Computed values

Q: What does transition-state theory on r²SCAN+rVV10 give for the reaction Si-H* + SiH2I2 → Si-I* + SiH3I on Si(100)-(2×1):H with one H per dimer atom (1.18 nm² surface unit cell, gas-phase pressure of 10 Pa) (remark: this method missed its lab check on sticking probabilities)?
A: The Arrhenius activation energy referenced to the adsorbed state at 250 °C is 1.39 eV, the log10(A / s⁻¹) for the reaction from the adsorbed state at 250 °C is 13.1, the log10 of the rate constant from the adsorbed state in s⁻¹ at 250 °C is -0.3, the log10(k_−1/s⁻¹) for the reverse step at 250 °C is -2.4 and the log10 of the reactive sticking coefficient at 250 °C is -14.8.

Q: What does RPBE on r²SCAN+rVV10 geometries give for lone Au atom on a substrate-free pristine 1T-HfS2 single layer (remark: not checked against measurements)?
A: The barrier to cross the sheet from its landing position is 2.50 eV.

Q: What does r²SCAN-D4//ωB97X-D3(BJ) give for the gas-phase dissociative ionization e⁻ + GeH3(NHtBu) → GeH2(NHtBu) + H⁺ + 2 e⁻ (remark: not checked against measurements)?
A: The thermochemical reaction threshold ΔE(0 K) is 16.83 eV.

Task: estimate the optB86b-vdW on r²SCAN geometries result for a Mn-on-Ti substitution in tetragonal Ti2N (dititanium nitride) (space group P4_2/mnm, tetragonal) (remark: not checked against measurements).
Answer: Mn impurity formation energy, referenced to bulk Mn and bulk Ti 1.73 eV

Task: estimate the RPBE//r²SCAN+rVV10 result for a neutral Sb atom on Ge's site in adsorbate-free Ge(001)-(2×1) (periodic surface cell, 1.28 nm²) (remark: r2SCAN+rVV10 missed its lab check).
Answer: E(top layer) − E(layer 9) -1.01 eV, layer-9-to-layer-2 segregation energy, negative values favour segregation -0.52 eV, ΔE(9→3) between dimer rows, negative when favorable -0.33 eV, segregation energy from layer 9 to layer 3 (beneath a dimer row), negative if favorable -0.34 eV, ΔE_seg (L9 → L4, trough site between dimer rows), <0 favourable -0.29 eV and E(layer 4, under a dimer row) − E(layer 9) -0.27 eV

Q: What does r2SCAN give for a missing Si atom in quartz (silica) (space group P3_221, trigonal) (charge 0, atom: Si with 4 O at 1.61 to 1.68 Å, 1.4 Å from the defect)?
A: The Si Bader charge q (ground state) is 3.22 e and the change in Si Bader charge relative to the perfect crystal is -0.01 e.

Task: estimate the r²SCAN+rVV10 result for monoclinic P21/c ZrO2 doped with 18.8% Ti on the cation sites (stress-free, Zr26Ti6O64 SQS supercell, one configuration) (remark: not checked against measurements).
Answer: Hill average of the bulk modulus, K_H 159 GPa and G_VRH 82 GPa

Q: What does r2SCAN give for an O atom (bonded to 2 In and 1 Zn; 2.93 Å from the defect) at an O vacancy (charge 0; the missing O was bonded to 1 In, 1 Ga and 2 Zn; nearest metals In at 1.5 Å, Ga at 1.8 Å, Zn at 2.2 Å, Zn at 2.7 Å and Ga at 3.5 Å) in a-InGaZnO4 (cooling rate 3 K/ps) (remark: not checked against measurements; a learned potential made the glass; includes a lasting rearrangement of the glass; with the core hole its sign may differ)?
A: The initial-state O 1s core-level shift (CLS) from the mean O binding energy in the defect-free film is -0.55 eV and the O 1s binding energy shift without final-state effects, relative to the same atom in the absence of the defect is 0.26 eV.

Q: What does optB88-vdW//rev-vdW-DF2 give for star-C4 adsorbed on Ir(211) (star-C4: three bare carbon atoms around a fourth) (remark: the same calculation in rev-vdW-DF2 missed its lab check; the surface itself rearranges)?
A: The ΔE_f [CH4(g)/H2(g) reference] is 6.70 eV.

Q: What does rev-vdW-DF2 give for the reaction Ni(Cp)* → Ni(cyclo[CCHCHCHCH])* + H* on Al/Ni-terminated NiAl(110) precovered with 3.2 I per nm² (cell cross-section 0.94 nm^2) (remark: the barrier may be too high, as the path starts above the reactants' lowest state)?
A: The stretched C-H bond length in the TS geometry (bond breaking) is 1.65 Å, the abs(ν_imag) at the TS, rigid slab is 813 cm⁻¹, the net charge on the adsorbate at the saddle point (Bader partitioning) is -1.00 e and the zero-point energy correction to the forward activation energy is -0.19 eV.

Q: What does ωB97X-D3(BJ) give for MoO2F2 + SiCl2 → MoO2(SiCl2F)F (insertion, gas phase) (remark: a species has a lower, rearranged form)?
A: The ΔS_r(T = 298 K, P = 1 bar) is -158.6 J/(mol K) and the vibrational zero-point term in Δ_rH is 5.7 kJ mol⁻¹.

Task: estimate the r²SCAN+rVV10 result for polar orthorhombic (Pca21) Hf0.5Zr0.5O2 with Y on 6.25% of the cation sites and compensating vacancies on 1.56% of the O sites ((111) thin film under -2% biaxial strain, one quasirandom Hf15Zr15Y2O63 supercell).
Answer: mean Z* of Y 3.99 e, mean Z* of Hf 5.21 e, mean Z* of Zr 5.30 e and mean Z* of O -2.63 e

Q: What does r²SCAN-D4//PBE0-D3(BJ) give for the gas-phase reaction Si2Cl6 + H2O → Si(SiCl3)Cl2(OH) + HCl (remark: not checked against measurements; the barrier from the reactants' complex may be much higher)?
A: The ΔH^‡ at 298 K for one step, referenced to isolated reactants is 54.3 kJ mol⁻¹.

Q: What does DD-r²SCAN give for a Na-on-Ga substitution in α-gallium nitride (net magnetization 2 μB (q = 0), 1 μB (q = -1))?
A: The generalized coordinate change ΔQ, charge states 0/-1 is 1.74 amu^½ Å and the ΔR_max between charge states 0 and -1 is 0.11 Å.

Q: What does PBE0-D3(BJ) give for gaseous SiCl2F2?
A: The Si-F bond distance is 1.57 Å and the Si-Cl bond distance is 2.01 Å.

Task: estimate the r²SCAN-D4//ωB97X-D3(BJ) result for gaseous SnH(OMe)3 (name: hydridotrimethoxotin) (remark: not checked against measurements).
Answer: vertical ionisation energy (VIE) 9.10 eV, adiabatic IP 8.90 eV, electron affinity (adiabatic) 0.90 eV and vertical electron detachment energy of the anion 2.26 eV

Task: estimate the r2SCAN result for an Er-on-Si substitution in 4H-silicon carbide (at the 2a Wyckoff position with 4 C nearest neighbours, average distance 1.88 Å).
Answer: net atomic charge of Er from Bader analysis, defect charge state +1 1.77 e, net atomic charge of Er from Bader analysis, defect charge state 0 1.74 e and net atomic charge of Er from Bader analysis, defect charge state -1 1.73 e

Task: estimate the HSE06 + transition-state theory with a kT/h prefactor result for a regular O atom near the interface of amorphous Al2O3 on amorphous InGa3Zn2O8 (3.9 Å into the amorphous InGa3Zn2O8 from interface 2, total charge +1, reaction: O-H → H on another O, sought towards the channel's middle) (remark: one path at one site in one model; not checked against measurements).
Answer: log10 k_r (s⁻¹, ZPE-corrected, T = 125 °C) 2.8 and log10 k_r (s⁻¹, ZPE-corrected, T = 400 °C) 7.2

Q: What does HSE06 give for interstitial H near the interface of nitrided SiO2 on the polar faces of 4H-SiC (4.9 Å into the 4H-SiC from interface 1, the Si face, (0001), of 4H-SiC against nitrided SiO2, bonded to 1 C + 1 Si at charge +1, bonded to 4 Si at charge -1) (remark: one site in one model)?
A: The total spin magnetic moment (q = +1) is 0.00 μB, the nearest-neighbor distance of the H atom, to C, charge state +1 is 1.107 Å and the IAO charge on the hydrogen atom (q = +1) is 0.22 e.

Q: What does DD-r²SCAN give for a Sn-on-Hf substitution paired with a missing O atom in m-hafnium oxide (on O bonded to 3 Hf at 2.08 Å on average, magnetization 1 μB per cell at charge -1 and 0 μB per cell at charge -2)?
A: The (-/2-) level relative to the valence band maximum is 5.64 eV and the (-/2-) level's depth below the conduction band minimum is 0.94 eV.

Task: estimate the rev-vdW-DF2 result for the decomposition of chemisorbed or physisorbed CH3CCH to surface-bound CH2CCH and H on Al/Sc-terminated Al3Sc(111).
Answer: stretched C-H bond length in the TS geometry (bond breaking) 1.71 Å, abs(ν_imag) at the TS, rigid slab 870 cm⁻¹, net charge on the adsorbate at the saddle point (Bader partitioning) -2.23 e and zero-point energy correction to the forward activation energy -0.17 eV

Q: What does r2SCAN give for (In, Ta) co-doped monoclinic ZrO2 (P21/c) with 6.25% In and 6.25% Ta on the cation sites (stress-free, Zr28In2Ta2O64 SQS supercell, one configuration) (remark: not checked against measurements)?
A: The relative energy (polar Pca2_1 phase = 0) is -43.9 meV per formula unit.

Q: What does transition-state theory on r²SCAN-D4//PBE0-D3(BJ) give for the gas-phase reaction AlCl2(NHEt) → AlHCl2 + HN=CHMe (remark: not checked against measurements; the saddle lies below the separated products)?
A: The log10 of the first-order rate coefficient at the high-pressure limit, in s⁻¹, at 200 °C is -2.0, the log10 of the first-order rate coefficient at the high-pressure limit, in s⁻¹, at 300 °C is 1.0 and the log10 of the first-order rate coefficient at the high-pressure limit, in s⁻¹, at 400 °C is 2.8.

Task: estimate the PBEsol + dilute-defect thermodynamics result for a Ti antisite on the Si site in orthorhombic TiSi2 (titanium disilicide) (space group Cmcm, orthorhombic) (Si 4c site with nearest-neighbor Si at 2.38 Å) (remark: not checked against measurements).
Answer: low-T effective defect formation energy, E_f^eff, for the on-stoichiometry crystal 2.25 eV

Q: What does RPBE + harmonic transition-state theory on rescaled r²SCAN geometries and vibrations give for interstitial F (F_i) diffusion in orthorhombic Ni2Si (dinickel silicide) (space group Pnma, orthorhombic) (fastest direction: [010]) (remark: not checked against measurements; most of the impurity would be trapped at vacancies, so a measured diffusivity would be lower)?
A: The log₁₀ D (D in m²/s) at 100 °C is -10.5, the log₁₀ D (D in m²/s) at 400 °C is -9.0, the log₁₀ D (D in m²/s) at 800 °C is -8.2, the apparent activation energy of the diffusion coefficient at 400 °C is 0.26 eV and the log10 of the diffusion pre-exponential factor D_0 (m²/s) at 400 °C is -7.0.

Task: estimate the r²SCAN+rVV10 result for a C atom (in CH3N; bonded to 3 H and N) of the adsorbed product of the step NMe2* → NMe* + CH3* (earlier: NMe2 is adsorbed alone) on Mo(110) (clean surface) (θ = 0.89 nm⁻²) (remark: the product may have lower forms).
Answer: C–H bond length 1.09 Å, C–N bond length 1.47 Å and Δz above the uppermost heavy atom of the adsorbate-free surface 2.8 Å

Task: estimate the r2SCAN result for Al substituted at the W position in non-crystalline WSi2 (site average) (remark: not checked against measurements; a learned potential made the glass; sites were chosen for an easy hop of the host's atom).
Answer: migration barrier into a neighboring W vacancy 0.79 eV

Task: estimate the PBEsol on r²SCAN+rVV10 geometries result for a shorted capacitor of wurtzite Al0.67Sc0.33N (0001) on Pt(111) and under Al(111) (8 cation planes thick, ordered alloy with zigzag chains of the rarer cation, fcc Pt and fcc Al strained to fit the film, abrupt single-domain model, at the bottom electrode) (remark: the same calculation in r2SCAN+rVV10 missed its lab check; an electrode reconstructed; includes any change in the interface's bonding).
Answer: ΔΦ_B for electrons (P away from electrode − P toward electrode) -0.50 eV

Task: estimate the ωB97M-V/SMD//B3LYP-D4 result for the aqueous cleavage of the Si-N bond of Si(NHSiH3)2(OH)-NHSiH3 (a cluster model of silicon nitride) by water (helped by NH4⁺) (3 further explicit waters, etchant at 1 mol/L, associative path) (remark: this method missed its lab check; the change with temperature is unreliable; ωB97M-V's Si-N barriers are far below those from measured etch rates).
Answer: Gibbs free energy barrier at 80 °C (largest rise from the reactants or any preceding minimum) 95.6 kJ mol⁻¹ and common logarithm of the transition-state theory (TST) rate per bond per second in 1 molar etchant at 80 °C -1.3

Q: What does ωB97M-V/SMD//B3LYP-D4 give for the aqueous cleavage of the Si-Si bond of SiF-Si under the dimer of a nine-atom cage cut from Si(100) and capped with H (a cluster model of silicon) by F⁻ (microsolvated by 3 extra waters, 1 mol/L etchant, associative route) (remark: this method missed its lab check)?
A: The electronic energy of the pre-reaction complex with respect to the separated reactants is -35.3 kJ mol⁻¹, the electronic energy of the first transition state (Si-F bond formation) relative to the separated reactants is -36.3 kJ mol⁻¹, the first-intermediate (adduct) electronic energy relative to the free reactants is -51.0 kJ mol⁻¹, the electronic energy of IM2 (bond cleaved, new group attached to the centre) with respect to the isolated reactants is -12.4 kJ mol⁻¹, the electronic energy of the third intermediate relative to the separated reactants (with the bond broken and a new group on the center) is -13.4 kJ/mol and the electronic energy change from the separated reactants to the fourth transition state (transfer of hydrogen) is -5.3 kJ mol⁻¹.

Task: estimate the r²SCAN on r²SCAN+rVV10 geometries result for a C atom (in C4H14N3Ti; bonded to 3 H and N; one of 4 alike) of the adsorbed product of the step N-Ti(NMe2)3* + NH3 → N-Ti(NH2)(NMe2)2* + HNMe2 (earlier: Ti(NMe2)4 binds at N-H and loses NMe2 as HNMe2) on β-Si3N4(0001) with 6.0 NH2 and 6.0 NH per nm² (coverage 0.67 per nm²) (remark: the product may have lower forms).
Answer: ground-state q_Bader(C) 0.37 e, Bader charge on core-ionised C, counting the hole's positive charge -0.76 e, adsorbate's uptake of Bader electrons in response to core ionisation (overstates the charge transfer) 0.12 and spread of initial-state C 1s binding-energy shifts over like sites (maximum minus minimum) 0.18 eV

Task: estimate the HSE06 ΔSCF result for an O atom (bonded to 2 Si at 1.63 to 1.65 Å with an angle of 132°; 3.1 Å from the defect's centre; 1.4 Å into the amorphous SiO2 from the interface) at a Si dangling bond (backed by three Si, a centre of the Pb family) (charge 0; spin moment 1 μB; 0.9 Å into the Si from the interface) in a stack of SiO2 on Si(001) under 1.5% biaxial tension (remark: atoms' shifts narrowly missed their lab check; one small model of the interface; the mean of any spin-split line).
Answer: O 1s binding energy shift with respect to the same atom without the defect -0.01 eV